At the r²SCAN on HSE06 geometries level, a Tc-for-Ga substitution in β-Ga2O3 (charge +2, spin 1, on the Ga site with 6 O at a mean 2.00 Å, about C1 symmetry, nucleus: Tc with 6 O at 1.84 to 2.05 Å, part of the defect and with the most spin) (remark: not checked against measurements) shows a ⁹⁹Tc quadrupole coupling χ = eQV_zz/h of 33.6 MHz.